Calculated properties

[rev-vdW-DF2] α-cristobalite SiO2(101) surface with 4.9 single silanol groups per nm², band of the Hf-O stretch of OH bonded to Hf (mixed with the bend of OH bonded to Hf; the 2nd highest in wavenumber of 3 such; one mode per cell) at the reacting site before the step Hf-O-H* + AlMe3 → Hf-O-AlMe2* + CH4 (earlier: HfCl4 binds at O-H and loses Cl as HCl, then H2O replaces the grafted group's Cl with OH, releasing HCl (three times)), slab model with a cell area of 1.6 nm² (remark: such values missed their lab check in r2SCAN+rVV10; less sure, as it couples to atoms that were held): harmonic vibrational frequency = 609 cm⁻¹
[DFT (r2SCAN)] orthorhombic HfO2 (space group Pca2_1), Si–vacancy defect pair (Si_Hf–Va_Hf), charge -4, C1 symmetry, local vibrational mode: the 3rd highest of 3, mostly of atoms other than the defect's Si (remark: its lab check passed, but had no case like this; may lie within the host's longitudinal optical band): harmonic frequency = 830 cm⁻¹, harmonic frequency with the defect's ²⁸Si replaced by ³⁰Si = 827 cm⁻¹, harmonic wavenumber after ¹⁶O → ¹⁸O isotopic substitution of one oxygen atom 1.66 Å from the defect's silicon = 811 cm⁻¹
[rev-vdW-DF2] amorphous InGaZnO4 surface with 6.9 OH groups per nm², band of the Si-H stretch of SiH2 bonded to two O (the higher in wavenumber of 2 such; one mode per cell) at the reacting site after the step O-H* + O-SiH2(NHtBu)* → (O)2SiH2* + tBuNH2 (earlier: SiH2(NHtBu)2 binds at O-H and loses NHtBu as tBuNH2), slab model with a cell area of 1.2 nm² (remark: such values missed their lab check in r2SCAN+rVV10; one small patch, and a learned potential made the glass; the product may have lower forms): harmonic vibrational frequency = 2147 cm⁻¹
[rev-vdW-DF2] bare Si(001)-2×1, band of the scissor of SiH2 bonded to Cl and Ge (one mode per cell) at the reacting site after the step SiH3Cl(g) → SiH2Cl* + H* (at neighbouring atoms of two dimers in one row (bare Si and bare Ge)), slab model with a cell area of 2.4 nm² (remark: the product may have lower forms): harmonic vibrational frequency = 897 cm⁻¹